{"formula": "intermetallic NbNiAl₂", "sg": "No. 119", "case": "Ga_Al center (site 2 of 2), 1/18 substitution", "xc": "GGA-PBE", "remark": "doubtful: it includes the strain energy of another functional's geometry", "ΔE_sub [eV]": 0.14}
{"formula": "ordered Hf₀.₂₅Ti₀.₇₅O₂", "sg": "No. 8", "case": "Nb_Ti center (site 1 of 3), 1/9 substitution", "xc": "GGA-PBEsol", "remark": "doubtful", "ΔE_sub [eV]": 1.29}
{"formula": "MoWSe₂Te₂", "sg": "No. 156", "case": "I_Se center (next to 3 W), 1/8 substitution", "xc": "GGA-PBEsol", "remark": "doubtful: it includes the strain energy of another functional's geometry", "ΔE_sub [eV]": 1.65}
{"formula": "AgNO₂ (silver nitrite)", "sg": "No. 44", "case": "S_N center, 1/8 substitution", "xc": "r2SCAN+D3(BJ)", "ΔE_sub [eV]": -1.79}
{"formula": "Ge₂SiC", "sg": "No. 115", "case": "P_Ge center, 1/16 substitution", "xc": "GGA-PBEsol", "ΔE_sub [eV]": 0.07}
{"formula": "TaScGe₂Te₂", "sg": "No. 99", "case": "Bi_Ge center, 1/8 substitution", "xc": "GGA-PBE", "remark": "doubtful: it includes the strain energy of another functional's geometry", "ΔE_sub [eV]": 1.12}
{"formula": "intermetallic Ag₅CuSn₂", "sg": "No. 6", "case": "Sb_Sn center (site 2 of 2), 1/8 substitution", "xc": "PET-OMAD-S (machine-learned potential)", "ΔE_sub [eV]": 0.29}
{"formula": "ZrNbO₄ (zirconium niobium oxide)", "sg": "No. 115", "case": "P_O center (next to 2 Nb), 1/16 substitution", "xc": "GGA-PBE", "ΔE_sub [eV]": 4.87}
{"formula": "CsCl-type LaZn", "sg": "Pm-3m", "case": "Al substituting for Zn, 1 in 16", "xc": "GGA-PBEsol", "ΔE_sub [eV]": -0.13}
{"formula": "NbVN₂ (niobium vanadium nitride)", "sg": "No. 25", "case": "Cr_V center, 1/8 substitution", "xc": "PET-OMat-S (machine-learned potential)", "ΔE_sub [eV]": 1.48}
{"formula": "ordered Sc₀.₆In₀.₄N", "sg": "No. 12", "case": "O_N center (site 1 of 3), 1/15 substitution", "xc": "r²SCAN", "ΔE_sub [eV]": -2.06}
{"formula": "W₂MoSi₆ (tungsten molybdenum silicide)", "sg": "No. 21", "case": "Ta_W center, 1/8 substitution", "xc": "r²SCAN", "remark": "doubtful: it includes the strain energy of another functional's geometry", "ΔE_sub [eV]": -0.54}
{"formula": "GeSi2C2Sn", "sg": "P3m1", "case": "Al substituting for Ge, 1 in 4", "xc": "GGA-PBEsol", "remark": "doubtful: it includes the strain energy of another functional's geometry", "ΔE_sub [eV]": 0.32}
{"formula": "GeSb₂Te₄ (GST124)", "sg": "No. 166", "case": "Ga_Ge center, 1/4 substitution", "xc": "PET-MAD-S 1.6 (machine-learned potential)", "ΔE_sub [eV]": -0.57}
{"formula": "AgCuS (silver copper sulfide)", "sg": "No. 62", "case": "Se_S center, 1/8 substitution", "xc": "PET-OMat-S (machine-learned potential)", "ΔE_sub [eV]": 0.16}
{"formula": "ordered Hf₀.₅Ti₀.₅O₂", "sg": "No. 26", "case": "Sc_Ti center, 1/4 substitution", "xc": "vdW-DF", "remark": "doubtful: it includes the strain energy of another functional's geometry", "ΔE_sub [eV]": 1.35}
{"formula": "intermetallic NaBi", "sg": "No. 123", "case": "Cd_Bi center, 1/16 substitution", "xc": "LAK", "remark": "doubtful: it includes the strain energy of another functional's geometry", "ΔE_sub [eV]": 0.17}
{"formula": "AlGa₃In₂SbAs₅", "sg": "No. 8", "case": "Ge_In center (next to 2 As and 2 Sb), 1/6 substitution", "xc": "PBE+D3(BJ)", "remark": "doubtful: it includes the strain energy of another functional's geometry", "ΔE_sub [eV]": 0.40}
{"formula": "GeSi4C5", "sg": "P3m1", "case": "Bi substituting for Si (site 2 of 4), 1 in 16", "xc": "r2SCAN+rVV10+SOC", "ΔE_sub [eV]": 6.63}
{"formula": "Ge₃C", "sg": "No. 115", "case": "P_C center, 1/8 substitution", "xc": "GGA-PBEsol", "ΔE_sub [eV]": -1.31}
{"formula": "Ag₂GaAlO₄ (silver gallium aluminum oxide)", "sg": "No. 164", "case": "Si_Al center, 1/4 substitution", "xc": "GGA-PBE", "ΔE_sub [eV]": 1.94}
{"formula": "In3NP2", "sg": "Pm", "case": "Ge substituting for N (site 2 of 2), 1 in 4", "xc": "r²SCAN", "ΔE_sub [eV]": 0.77}
{"formula": "SnGe₄STe₄", "sg": "No. 8", "case": "Bi_Te center (site 4 of 4), 1/12 substitution", "xc": "revTPSS", "remark": "doubtful: it includes the strain energy of another functional's geometry", "ΔE_sub [eV]": 0.98}
{"formula": "GaAl3O6", "sg": "Cm", "case": "N substituting for O (site 1 of 6), 1 in 18", "xc": "GGA-PBEsol", "ΔE_sub [eV]": 5.04}